crystal	space group	case	method	remark	result
Ge(SeO3)2	P21/c	Ge vacancy	r2SCAN with HSE06 band edges	-	zero-phonon energy for electron capture at a centre of charge 0 3.17 eV; Franck–Condon shift for electron capture at charge 0 2.49 eV
In7AlP8	F-43m	Mg on Al's site	HSE	-	(0/1-) defect level above the top of the valence band 0.06 eV; (0/1-) defect level below the bottom of the conduction band 1.64 eV
antifluorite Na2Te(111) surface	-	terminated by Na over Te, from the bulk band edges	HSE	-	VBM depth below vacuum 4.53 eV
wurtzite GaN	P63mc	native N interstitial next to a substitutional S impurity at the N site (N_{i}–S_{N})	HSE	S_N–N_i(+4) has rearranged away from the named sites; S_N–N_i(+4) may not be converged; shallow levels aren't counted	highest stable charge state 4 e
Ba2LaSbO6	R-3	Ba-on-La antisite defect (BaLa)	r2SCAN with HSE06 band edges	-	emission FWHM at room temperature for electron capture in charge state 0 0.72 eV
gallium aluminum phosphide (GaAl2P3)	Cc	substitutional Co impurity at the Ga site (CoGa)	r2SCAN with HSE06 band edges	further charges may be stable	number of unpaired electrons in the +1 charge state 1; number of unpaired electrons in the -1 charge state 3
sodium lanthanum gallium sulfide (NaLaGa4S8)	Fddd	substitutional N impurity at the S site (NS), Wyckoff position 32h (0.0, 0.34, 0.5)	r2SCAN with HSE06 band edges	-	zero-phonon energy for electron capture at a centre of charge 0 2.19 eV; Franck–Condon shift for electron capture at charge 0 0.76 eV; average phonon energy for electron capture in charge state 0 29 meV; lower bound on the Huang–Rhys factor S for electron capture in charge state 0 26.4; classical nonradiative multiphonon (NMP) barrier for electron capture in charge state 0 0.68 eV; luminescence peak if a centre of charge 0 captures an electron radiatively 1.44 eV
Ag2HgSiS4	I-42m	Hg vacancy	HSE	further charges may be stable	(2+/0) defect level above the top of the valence band 0.21 eV; (2+/0) defect level below the bottom of the conduction band 1.32 eV; (0/2-) defect level above the top of the valence band 0.41 eV; (0/2-) defect level below the bottom of the conduction band 1.12 eV